Calculated properties

Task: estimate the r²SCAN result for the (001) surface of BaMgS2 [Pnma] (13.8 Å film) (remark: doubtful: the cell's symmetry or starting geometry may have kept it from a lower structure).
Answer: CBM depth below vacuum 3.19 eV

Task: estimate the PBEsol result for Li2RaSiS4 [I-42m, no. 121].
Answer: incompressibility 44 GPa

Q: What does HSE12s give for a (010) slab of AuZn5 [P2_1/m, no. 11] (film 8.0 angstroms in thickness)?
A: The DOS within ~0.2 eV of EF is 0.236 states/eV per atom.

Q: What does r2SCAN+D3(BJ) give for SbSe2 [C2/m, no. 12]?
A: The average electron effective mass is 0.30 m_e.

Task: estimate the r²SCAN result for a (11-20) slab of Hf2ZnN [R-3m, no. 166] (film 6.4 angstroms in thickness).
Answer: DOS within ~0.2 eV of EF 0.623 states/eV per atom

Task: estimate the MACE-MPA-0 (machine-learned potential) result for GeTe2 [I-42d, no. 122] (remark: doubtful: it relaxed to a cell whose proportions differ from the given one's by over 8%).
Answer: ΔEf -0.02 eV per atom

Task: estimate the BLYP result for a thin (100)-oriented layer of LaPdAuGe2 (slab thickness of about 9 Å, indexed in the ordered cell, Au atoms nearest the surface replaced with Cu).
Answer: DOS within ~0.2 eV of EF 0.678 states/eV per atom

Task: estimate the WC result for γ-ZrH (remark: doubtful).
Answer: avg. Fermi velocity vF 3.126 10⁵ m/s

Q: What does HSE06 give for a (0001) film of MgAg3 (about 7 Å thick, with Zn for the outermost Ag)?
A: The vacuum work function is 4.23 eV.

Task: estimate the rev-vdW-DF2 result for a (110) film of Sr2Ir (about 8 Å thick, with Rh for the outermost Ir).
Answer: vacuum work function 3.05 eV

Task: estimate the PET-MAD-S 1.6 (machine-learned potential) result for neutral Se on the S site (SeS) in Ba2Cu2SSe2 [C2/m, no. 12] (28-atom host supercell, chemical potentials taken from the elemental phases).
Answer: formation enthalpy 0.54 eV

Q: What does MACE-MPA-0 (machine-learned potential) give for a neutral Y vacancy (next to 12 Co, 3 Mg and 1 Y) in MgY3Co8 [R3m] (36-atom cell, from the pure elements)?
A: The formation enthalpy is 2.30 eV.

Task: estimate the r2SCAN+SOC result for a (001) slab of ScHfAg [Pnma, no. 62] (film 6.0 angstroms in thickness).
Answer: vacuum work function 3.70 eV

Task: estimate the rVV10 result for Hf4ZrSe10 [C2/m].
Answer: reciprocal of the direction-averaged inverse hole effective mass 0.425 m_e

Task: estimate the SevenNet-l3i5 (machine-learned potential) result for a (101) slab of YB4 [P4/mbm, no. 127] (film 3.5 angstroms in thickness).
Answer: surface energy 2.08 J m⁻²

Q: What does PBEsol give for BeCd2HgTe4 [I-42m, no. 121]?
A: The average electron effective mass is 0.07 m_e.